Task: estimate the r²SCAN result for polar Pca2₁ ZrO$_{2}$ containing Ga on 6.25% of cation sites together with compensating O-site vacancies on 1.56% of O sites (coherently strained (001) film, -2% biaxial, disorder represented by one Zr$_{30}$Ga$_{2}$O$_{63}$ quasirandom cell, single ferroelectric domain, 1-axis long, 3-axis parallel to the fluorite-referenced polarization) (remark: not checked against measurements).
Answer: elastic constant C44 72 GPa, elastic constant C55 69 GPa and elastic constant C66 115 GPa

Q: What does GGA-PBEsol give for polar Pca2₁ Hf$_{0.5}$Zr$_{0.5}$O$_{2}$ containing Be on 3.12% of cation sites together with compensating O-site vacancies on 1.56% of O sites (coherently strained (001) film, -2% biaxial, disorder represented by one Zr$_{16}$Hf$_{15}$BeO$_{63}$ quasirandom cell, single ferroelectric domain, 1-axis long, 3-axis parallel to the fluorite-referenced polarization) (remark: not checked against measurements)?
A: The elastic constant C44 is 83 GPa, the elastic constant C55 is 81 GPa and the elastic constant C66 is 124 GPa.

Task: estimate the r²SCAN result for polar orthorhombic (Pca21) HfO$_{2}$ with Ti on 6.25% of the cation sites (no applied stress, random alloy modelled by one Hf$_{30}$Ti$_{2}$O$_{64}$ SQS, single-domain, axis convention: 1 the longest axis, 3 parallel to P on the fluorite-referenced branch) (remark: not checked against measurements).
Answer: elastic constant C44 93 GPa, elastic constant C55 82 GPa and elastic constant C66 131 GPa

Q: What does DFT-LDA give for polar orthorhombic (Pca21) ZrO2 with Mg on 3.12% of the cation sites and compensating vacancies on 1.56% of the O sites ((111) film at +1% biaxial strain, one quasi-random Zr31MgO63 cell, single domain, axis 1 the long one and 3 along the polarization as counted from fluorite) (remark: not checked against measurements)?
A: The elastic constant C44 is 76 GPa, the elastic constant C55 is 75 GPa and the elastic constant C66 is 111 GPa.

Q: What does r2SCAN+rVV10 give for orthorhombic Pca2₁ Hf$_{0.5}$Zr$_{0.5}$O$_{2}$ (coherently strained (111) film, -2% biaxial, disorder represented by one Hf$_{16}$Zr$_{16}$O$_{64}$ quasirandom cell, single ferroelectric domain, 1-axis long, 3-axis parallel to the fluorite-referenced polarization) (remark: not checked against measurements)?
A: The elastic constant C44 is 97 GPa, the elastic constant C55 is 105 GPa and the elastic constant C66 is 145 GPa.

Q: What does GGA-PBEsol give for polar orthorhombic (Pca21) Hf0.5Zr0.5O2 with Ga on 6.25% of the cation sites and compensating vacancies on 1.56% of the O sites ((111) film at +2% biaxial strain, one quasi-random Hf15Zr15Ga2O63 cell, single domain, axis 1 the long one and 3 along the polarization as counted from fluorite) (remark: not checked against measurements)?
A: The elastic constant C44 is 69 GPa, the elastic constant C55 is 41 GPa and the elastic constant C66 is 91 GPa.

Task: estimate the HSE result for polar Pca2₁ ZrO$_{2}$ containing Ba on 3.12% of cation sites together with compensating O-site vacancies on 1.56% of O sites (no applied stress, random alloy modelled by one Zr$_{31}$BaO$_{63}$ SQS, single-domain, axis convention: 1 the longest axis, 3 parallel to P on the fluorite-referenced branch) (remark: not checked against measurements).
Answer: elastic constant C44 85 GPa, elastic constant C55 75 GPa and elastic constant C66 108 GPa

Q: What does GGA-PBEsol give for polar orthorhombic (Pca21) ZrO2 with Sr on 6.25% of the cation sites and compensating vacancies on 3.12% of the O sites ((001) film at +2% biaxial strain, one quasi-random Zr30Sr2O62 cell, single domain, axis 1 the long one and 3 along the polarization as counted from fluorite) (remark: not checked against measurements)?
A: The elastic constant C44 is 70 GPa, the elastic constant C55 is 51 GPa and the elastic constant C66 is 74 GPa.